Simulation summary

Crystal; System; Theory; Remark; Result
4-layer stack of WSi2N4 in AbBcBbA BcCaCcB CaAbAaC AbBcBbA stacking; bottom-up stacking notation, uppercase anions; HSE06-D3(BJ) on r²SCAN+rVV10 geometries; not checked against measurements; "dipole potential step (upper vacuum relative to lower vacuum) 388.0 mV; 2D electric polarization along the upward surface normal 3.435 pC/m"
Mn at the Σ11 (113) symmetric tilt grain boundary about [1-10] in bcc Mo; area per solute atom of 0.99 nm²; r2SCAN; this method missed its lab check; lowest segregation energy, referenced to a substitutional site in bulk Mo (negative values favour segregation) -0.69 eV
AlN (aluminum nitride); Oᵢ, charge 0, atom: Al with 1 O at 1.73 Å and 3 N at 1.86 to 1.88 Å, 1.7 Å from the defect; PBEsol ΔSCF on r²SCAN geometries; such values missed their lab check, which had only other elements; ΔE_B(Al 2p) relative to the perfect crystal 0.05 eV
amorphous TiO₂ film surface with an areal OH density of 4.1/nm²; "reaction O-H* + Ru(tmm)(CO)3 → O-Ru(CO)3(tmm·H)* (Ru(tmm)(CO)3 = tricarbonyl(trimethylenemethane)ruthenium) at a full inhibitor layer of 3-hexyne (bound by hexyne + H* → C6H11*; 2.7 per nm²), less one molecule per cell,, surface cell area 1.46 nm², p = 10 Pa"; transition-state theory on rev-vdW-DF2//r²SCAN+rVV10; "not checked against measurements; one patch of a glass that a learned potential made; with estimated vibrations"; "Arrhenius activation energy referenced to the adsorbed state at 250 °C 1.06 eV; log k (base 10, k in s⁻¹) for the surface reaction from the adsorbed state at 250 °C 2.0; base-10 logarithm of the reverse rate coefficient in s⁻¹ at 250 °C 2.6; log10 of the gross forward rate per site in s⁻¹ at 250 °C, not corrected for the reverse reaction -7.0"